TaN(100) (cubic, clean, distorted), surface Ta atom (bonded to 5 N, and to S of the adsorbate; 0.6 Å below the adsorbate-free surface's top heavy atom) beside intact adsorbed MeSH, coverage 0.65 per nm² / r²SCAN+rVV10 (remark: the thin slab distorts; the surface is metastable, as it has a lower form) / shortest Ta-N bond distance 2.19 Å / max. Ta-N bond distance 2.29 Å / distance from surface Ta to the bonded S atom of the adsorbate 2.62 Å